Relaxed structures from a DFT study of MgZnO2 (Pmc21) with Ge on 12.5% of the Zn sites (2.6×10²¹ cm⁻³); ordered alloy, periodic array of neutral dopants, at the undoped r2SCAN lattice

They can include metastable forms, forms that only their symmetry keeps from distorting, and reference structures, such as a clean host or a free molecule. Many lattices were held, and may come from another functional.

A doped cell (1 Ge, 8 Mg, 16 O and 7 Zn atoms), relaxed in r2SCAN on the undoped crystal's lattice:
32
Lattice="0 -5.614 5.1527 0 5.614 5.1527 -6.5291 0 -5.1527" pbc="T T T"
O -4.897 -1.844 -2.018
Zn -4.897 -1.84 -0.032
Zn -4.897 3.771 0.043
Mg -3.247 0.949 0.051
O -4.897 -3.75 0.476
O -6.523 -0.927 0.618
O -3.271 -0.927 0.618
O -4.897 1.871 0.576
O -1.616 1.87 0.593
Ge -4.897 -3.751 2.594
Zn -1.629 -3.738 2.571
Mg -0.028 -0.988 2.574
Mg -3.247 -0.927 2.578
Zn -4.897 1.878 2.581
Zn -1.636 1.876 2.571
Mg -3.236 4.626 2.574
O -3.265 0.937 3.146
O -3.148 -4.773 3.247
O -1.652 -1.876 3.171
O -4.897 -1.744 3.213
O -0.116 0.841 3.247
O -1.613 3.738 3.171
Mg -0.02 -4.666 5.106
Mg -3.245 0.948 5.106
Zn -1.624 -1.867 5.154
Mg -0.018 0.949 5.203
Zn -1.64 3.747 5.154
O -1.648 1.87 5.746
O -3.247 -0.904 5.762
O -0.018 4.71 5.762
Mg -0.018 -0.927 7.731
O 0 0.937 8.298

A doped cell (1 Ge, 8 Mg, 16 O and 7 Zn atoms), relaxed in r2SCAN on the undoped crystal's lattice:
32
Lattice="0 -5.614 5.1527 0 5.614 5.1527 -6.5291 0 -5.1527" pbc="T T T"
O -4.897 -1.862 -1.954
Zn -4.897 -1.833 0.03
Mg -3.242 0.944 0.022
Zn -4.897 3.75 0.013
O -3.259 -0.917 0.639
O -4.897 1.856 0.592
O -1.631 1.871 0.614
O -6.528 4.692 0.624
O -4.897 -3.738 0.683
Zn -1.592 -3.743 2.593
Mg -0.024 -1.02 2.588
Mg -3.233 -0.899 2.602
Zn -4.897 1.872 2.586
Zn -1.673 1.871 2.593
Mg -3.24 4.594 2.588
Ge -4.897 -3.75 2.695
O -3.083 -4.812 3.222
O -1.658 -1.885 3.189
O -4.897 -1.723 3.174
O -0.181 0.802 3.222
O -6.501 0.95 3.227
O -3.293 0.95 3.227
O -1.607 3.729 3.189
Mg -0.011 -4.662 5.187
Zn -1.629 -1.867 5.169
Mg -0.023 0.944 5.175
Mg -3.254 0.952 5.187
Zn -1.635 3.747 5.169
O -3.266 -0.922 5.776
O -0.005 -0.917 5.792
O -1.633 1.871 5.766
Mg -0.032 -0.899 7.755

A doped cell (1 Ge, 8 Mg, 16 O and 7 Zn atoms), relaxed in r2SCAN on the undoped crystal's lattice:
32
Lattice="0 -5.614 5.1527 0 5.614 5.1527 -6.5291 0 -5.1527" pbc="T T T"
O -4.926 -1.82 -1.99
Mg -6.479 -4.62 0.037
Zn -4.829 -1.804 -0.004
Mg -3.261 1.008 0.027
Zn -4.858 3.76 0.005
O -4.953 1.872 0.526
O -4.749 -3.705 0.643
O -3.206 -0.861 0.595
O -1.607 1.889 0.594
O -6.477 4.722 0.604
O -6.46 -0.962 0.689
Zn -5.024 1.918 2.525
Ge -4.977 -3.804 2.567
Zn -1.62 -3.83 2.587
Mg -6.483 -0.999 2.63
Mg -0.087 -0.995 2.593
Mg -3.142 -0.899 2.582
Zn -1.731 1.873 2.576
Mg -3.272 4.655 2.553
O -4.772 -1.96 3.097
O -3.481 0.959 3.11
O -3.343 -4.653 3.152
O -1.657 -2.025 3.167
O -1.638 3.763 3.174
O -0.875 0.478 3.509
Mg -3.133 0.953 5.033
Zn -1.565 -1.827 5.12
Mg -0.07 0.901 5.177
Zn -1.6 3.757 5.168
O -3.234 -0.898 5.732
O -1.622 1.913 5.804
O -0.012 0.864 8.385

A doped cell (1 Ge, 8 Mg, 16 O and 7 Zn atoms), relaxed in r2SCAN on the undoped crystal's lattice:
32
Lattice="0 -5.614 5.1527 0 5.614 5.1527 -6.5291 0 -5.1527" pbc="T T T"
O -6.365 0.931 -1.986
O -4.897 -1.899 -1.922
Mg -6.461 -4.852 -0.154
Zn -4.897 -1.948 0.039
Mg -3.246 0.968 0.049
Zn -4.897 3.784 0.099
O -1.521 1.79 0.516
O -6.487 -0.928 0.612
O -3.307 -0.928 0.612
O -4.897 1.889 0.566
O -4.897 -3.912 0.669
Zn -1.772 -3.646 2.493
Zn -1.492 1.968 2.493
Ge -4.897 -3.622 2.569
Mg -6.478 -0.821 2.595
Mg -3.316 -0.821 2.595
Zn -4.897 1.843 2.575
Mg -0.022 -1.004 2.663
Mg -3.242 4.61 2.663
O -3.109 1.1 3.043
O -3.428 -4.683 3.166
O -1.735 -1.801 3.205
O -1.529 3.813 3.205
O -4.897 -0.673 3.725
Mg -3.333 0.762 4.999
Zn -1.605 -1.918 5.19
Mg -0.019 0.968 5.202
Zn -1.659 3.696 5.19
O -1.743 1.79 5.668
O -3.172 -0.993 5.895
O -0.093 4.621 5.895
O -0.156 1.1 8.196

A doped cell (1 Ge, 8 Mg, 16 O and 7 Zn atoms), relaxed in r2SCAN on the undoped crystal's lattice:
32
Lattice="0 -5.614 5.1527 0 5.614 5.1527 -6.5291 0 -5.1527" pbc="T T T"
O -4.897 -1.686 -2.141
O -6.428 1.002 -1.765
O -4.897 -3.753 -0.332
Zn -4.897 -1.846 -0.137
Zn -4.897 3.761 0.215
Mg -6.521 0.959 0.252
Mg -3.273 0.959 0.252
O -6.493 -0.973 0.619
O -3.301 -0.973 0.619
O -1.569 1.867 0.6
O -4.897 1.892 0.765
Ge -4.897 -3.792 2.548
Zn -1.706 -3.734 2.583
Mg -6.519 -1.06 2.578
Mg -3.275 -1.06 2.578
Mg -0.042 -0.864 2.587
Zn -1.558 1.88 2.583
Mg -3.222 4.75 2.587
Zn -4.897 1.902 2.775
O -3.115 0.811 3.003
O -1.614 -1.873 3.178
O -1.651 3.741 3.178
O -4.897 -2.005 3.307
O -3.366 -4.612 3.388
Mg -0.033 -4.672 4.982
Mg -3.231 0.942 4.982
Zn -1.617 -1.871 5.166
Zn -1.647 3.743 5.166
O -3.22 -0.862 5.759
O -1.695 1.867 5.753
O -0.045 4.752 5.759
O -0.149 0.811 8.155
